DFT results

K2Mg3Te4 (Cm, monoclinic) by r2SCAN+rVV10 → largest longitudinal piezoelectric stress coefficient 0.16 C/m², largest longitudinal piezoelectric strain coefficient 7.9 pC/N, largest longitudinal piezoelectric voltage coefficient 99.0 mV m/N, largest coupling of a longitudinal thickness vibration 1.1 %, largest transverse coefficient e31,f of a clamped film 0.22 C/m², largest harvesting figure e31,f²/ε 0.6 GPa
Ba7HfTi6O21 (R3) by DFT-r2SCAN → largest longitudinal piezoelectric stress coefficient 5.96 C/m², largest longitudinal piezoelectric strain coefficient 90.5 pC/N, largest longitudinal piezoelectric voltage coefficient 94.6 mV m/N, largest piezoelectric shear coefficient 178.7 pC/N, hydrostatic piezoelectric coefficient 23.0 pC/N, largest coupling of a longitudinal thickness vibration 37.7 %
MgAl3GeN5 (P21) by DFT-r2SCAN → largest longitudinal piezoelectric stress coefficient 1.34 C/m², largest longitudinal piezoelectric strain coefficient 5.0 pC/N, largest longitudinal piezoelectric voltage coefficient 56.0 mV m/N, largest piezoelectric shear coefficient 6.4 pC/N, hydrostatic piezoelectric coefficient 0.6 pC/N, largest coupling of a longitudinal thickness vibration 5.9 %
NaBa4Sc2B8O18ICl2 (P4_2nm, tetragonal) by DFT-r2SCAN → largest longitudinal piezoelectric stress coefficient 0.85 C/m², largest longitudinal piezoelectric strain coefficient 10.7 pC/N, largest longitudinal piezoelectric voltage coefficient 126.5 mV m/N, largest piezoelectric shear coefficient 11.1 pC/N, hydrostatic piezoelectric coefficient 5.3 pC/N, largest coupling of a longitudinal thickness vibration 9.1 %
wurtzite lanthanum mononitride by DFT-r2SCAN → largest longitudinal piezoelectric stress coefficient 1.99 C/m², largest longitudinal piezoelectric strain coefficient 82.7 pC/N, largest longitudinal piezoelectric voltage coefficient 234.1 mV m/N, largest piezoelectric shear coefficient 86.8 pC/N, hydrostatic piezoelectric coefficient 24.0 pC/N, largest coupling of a longitudinal thickness vibration 21.3 %
LiCr(TeO3)2 (P3, trigonal) by r2SCAN+U → largest longitudinal piezoelectric stress coefficient 1.48 C/m², largest longitudinal piezoelectric strain coefficient 23.2 pC/N, largest piezoelectric shear coefficient 48.3 pC/N, hydrostatic piezoelectric coefficient 19.7 pC/N, least principal strain coefficient in a field along the polar axis 4.8 pC/N, largest transverse coefficient e31,f of a clamped film 0.91 C/m²
NaCr(SeO3)2 (P3, trigonal) by r2SCAN+U → largest longitudinal piezoelectric stress coefficient 0.63 C/m², largest longitudinal piezoelectric strain coefficient 8.1 pC/N, largest piezoelectric shear coefficient 15.5 pC/N, hydrostatic piezoelectric coefficient 8.7 pC/N, least principal strain coefficient in a field along the polar axis 2.1 pC/N, largest transverse coefficient e31,f of a clamped film 0.28 C/m²
Na5Ba4SrMg5Ga5Se20 (I-4, tetragonal) by DFT-r2SCAN → largest longitudinal piezoelectric stress coefficient 0.44 C/m², largest longitudinal piezoelectric strain coefficient 17.9 pC/N, largest longitudinal piezoelectric voltage coefficient 157.4 mV m/N, largest piezoelectric shear coefficient 79.2 pC/N, hydrostatic piezoelectric coefficient 0.0 pC/N, largest coupling of a longitudinal thickness vibration 3.5 %
ScAl3N4 (Pmn21) by DFT-PBEsol → largest longitudinal piezoelectric stress coefficient 2.23 C/m², largest longitudinal piezoelectric strain coefficient 15.8 pC/N, largest longitudinal piezoelectric voltage coefficient 101.7 mV m/N, largest piezoelectric shear coefficient 17.7 pC/N, hydrostatic piezoelectric coefficient 3.5 pC/N, largest coupling of a longitudinal thickness vibration 15.6 %